{"compound": "Li6TeO6", "space_group": "R-3, no. 148", "method": "r2SCAN meta-GGA", "bulk modulus B [GPa]": 53}
{"compound": "CuSr2AsP", "space_group": "Pmmn, no. 59", "method": "r²SCAN+rVV10", "bulk modulus B [GPa]": 55}
{"compound": "GaAu3Ca", "space_group": "Pa-3, no. 205", "method": "r2SCAN meta-GGA", "bulk modulus B [GPa]": 69}
{"compound": "PdHfSb", "space_group": "Pnma, no. 62", "method": "r2SCAN meta-GGA", "bulk modulus B [GPa]": 141}
{"compound": "Sc6CaSe8", "space_group": "Fm-3m, no. 225", "method": "r2SCAN meta-GGA", "bulk modulus B [GPa]": 76}
{"compound": "La4Sn2Bi", "space_group": "I-42d", "method": "r2SCAN meta-GGA", "bulk modulus B [GPa]": 50}
{"compound": "olivine-type InLiGeO4", "method": "r2SCAN meta-GGA", "bulk modulus B [GPa]": 104}
{"compound": "BiRh2Sb", "space_group": "P2_1/c, no. 14", "method": "r2SCAN meta-GGA", "bulk modulus B [GPa]": 133}